rhombohedral MgIn2GeO6 [R3, rhombohedral]; CAM-B3LYP; computed widest gap near the Fermi level 6.873 eV; computed gap between filled and empty levels 6.873 eV
TiCu4 [I4/m], (100) surface, 5.8 Å film; DFT-HSE06 (remark: doubtful: it includes the strain energy of another functional's geometry); surface energy 2.17 J/m²
Hf3Si2, (101) surface slab, t ≈ 8 Å, outermost Hf atoms replaced with Ta; DFT-HSE06; computed band gap 0.00 eV
tetragonal Zr2Pt2GaBi [I-42d, tetragonal], Tl_Ga, 1-in-4 replacement; DFT-r2SCAN; lattice constant a 6.384 Å; lattice constant c 12.75 Å; mean distance from the doped site to its 4 nearest neighbours 2.812 Å; change in volume per atom 1.399 %
ScHf5N5 [P-1], As substituting for N (site 1 of 3), 1 in 15; DFT-PBEsol; density of states within about 0.4 eV of the Fermi level 0.320 states/eV per atom
(100) monoclinic Rh2Cu5 surface [C2/c, monoclinic], film 11.4 angstroms in thickness; DFT (LDA) (remark: doubtful: it includes the strain energy of another functional's geometry); surface energy 2.53 J/m²
monoclinic SrFeO2Cl [C2/m, monoclinic]; DFT-PBEsol (remark: not the ground state; without LO-TO splitting); highest zone-center phonon frequency 595 cm⁻¹
trigonal FeCo3Ni8 [P-31m, trigonal]; DFT-PBEsol; formation energy -0.02 eV per atom
hexagonal Nb [P6_3/mmc, hexagonal], vanadium at a substitutional site (16-fold site), 1-in-36 replacement; DFT-r2SCAN; lattice constant a 5.471 Å; lattice constant c 8.628 Å; mean distance from the doped site to its 16 nearest neighbours 3.187 Å; change in volume per atom -0.489 %
(100) orthorhombic Pt4Pd3 surface [Immm, orthorhombic], film 5.5 angstroms in thickness; BEEF-vdW (remark: doubtful: it includes the strain energy of another functional's geometry); surface energy 1.79 J/m²
(010) monoclinic AuZn5 surface [P2_1/m, monoclinic], film 12.0 angstroms in thickness; DFT-HSE06; computed band gap 0.00 eV
plumboselite (Pb3SeO5), nanosheet, 2-layer; HLE16; electron affinity 2.64 eV
rhombohedral Fe5Al2 [R-3m, rhombohedral], neutral V_Al, 28-atom simulation cell; DFT-r2SCAN; mean outward shift of the defect site's first shell of neighbours -0.069 Å; largest shift of a host atom 0.253 Å
hexagonal MnCo3Ni3 [P6_3/m, hexagonal]; SevenNet-0 (machine-learned potential); elastic constant C44 66.08 GPa; highest zone-centre vibration of the computed cell 302.6 cm⁻¹; Poisson's ratio (Hill average) 0.315; longitudinal speed of sound in a polycrystal 5.262 km/s; transverse speed of sound in a polycrystal 2.734 km/s; elastic Debye temperature 409.3 K
tetragonal Ba5Ag [P4/mmm, tetragonal]; PBEsol+D3(BJ) (remark: doubtful: it includes the strain energy of another functional's geometry); formation energy 0.03 eV per atom
(10-10) trigonal CoAl5 surface [P-3m1, trigonal], film 12.1 angstroms in thickness; PBEsol+SOC; work function 4.07 eV